Simulation summary

rhombohedral La2PbI2 in R-3m, freestanding sheet, 2 layers / rVV10 / electron affinity (EA): 4.20 eV